DFT results

Formula, Space group, Case, Functional, Surface energy [J/m2], experimental value
Mn3Fe3Ga2, Pmmm, (001) surface, DFT-r2SCAN, 1.86, -
(101̄1)-oriented Th₂TiAl₃ surface, "R3̄m, No. 166", -, DFT-r2SCAN, 1.48, -
zinc-blende GaAs, F-43m, (100) surface, r²SCAN+rVV10, 1.11, "GaAs (zinc-blende, F-43m): surface energy = 0.86 J/m² ((110) face)"
(101̄2)-oriented Sm₃Mg₂Al surface, "P3̄m1, No. 164", -, DFT-r2SCAN, 1.03, -
La3ScO6, R-3, (11-23) surface, DFT-r2SCAN, 0.99, -
(110)-oriented Heusler Co₂MnSi surface, "Fm3̄m, No. 225", -, DFT-r2SCAN, 2.41, -
(130)-oriented CaRh₅P₃ surface, "Cmcm, No. 63", -, DFT-r2SCAN, 1.42, -
(201̄)-oriented Nd₃Pt₈Ga₃ surface, "C2/m, No. 12", -, DFT-r2SCAN, 1.18, -
(010)-oriented CsLaCdTe₃ surface, "Cmcm, No. 63", -, DFT-r2SCAN, 0.18, -
(111̄)-oriented Ag₄HgGe₂S₇ surface, "Cc, No. 9", -, DFT-r2SCAN, 0.27, -
(110)-oriented TiMoN₂ surface, "P4/mmm, No. 123", -, DFT-r2SCAN, 1.13, -
(100)-oriented CuAl2-type Ta₂Ni surface, -, non-spin-polarized, DFT-r2SCAN, 3.03, -
Cs3Co2F9, C2/c, (100) surface, DFT-r2SCAN, 0.15, -
(201̄)-oriented Ta₃Al₂Si₄ surface, "C2, No. 5", -, DFT-r2SCAN, 2.18, -
(310)-oriented CsCl-type DyMg surface, -, -, DFT-r2SCAN, 1.11, -
(112̄0)-oriented ordered Ga₀.₅Al₀.₅As₀.₅P₀.₅ surface, "R3m, No. 160", -, DFT-r2SCAN, 0.85, -
Mn3N, P6322, (10-11) surface, r²SCAN+rVV10, 1.95, -
(001)-oriented MnNi₂ surface, "Cmmm, No. 65", -, DFT-r2SCAN, 2.30, -
(107)-oriented Hf₃Cu₄ surface, "I4/mmm, No. 139", -, DFT-r2SCAN, 2.02, -
(011)-oriented Li₃MoO₄ surface, "Pmmn, No. 59", -, DFT-r2SCAN, 0.47, -
(111̄)-oriented C₇H₄OClF surface, "P2₁/c, No. 14", -, r²SCAN+rVV10, 0.14, -
triarsenic acid (H₅As₃O₁₀), "P1̄, No. 2", (111) surface plane, r²SCAN+rVV10, 0.46, -
W2N3, Cm, (13-2) surface, DFT-r2SCAN, 2.61, -
(113)-oriented CaBe2Ge2-type SrPd₂Sb₂ surface, -, -, DFT-r2SCAN, 0.73, -